- SiTiN$_2$ (R$\bar{3}$m): SevenNet-l3i5 (machine-learned potential) C$_{44}$ 165.7 GPa
- Pt$_2$Zn$_3$ (P6$_3$/mmc), constrained to the Pt$_2$Sn$_3$ lattice: PET-OMat-S (machine-learned potential) C$_{44}$ 9.50 GPa, Poisson's ratio ν$_H$ in the Hill approximation 0.229, longitudinal sound velocity v$_l$ (polycrystalline) 2.249 km/s, shear sound speed (polycrystalline) 1.333 km/s, Debye temperature derived from elastic moduli 156.0 K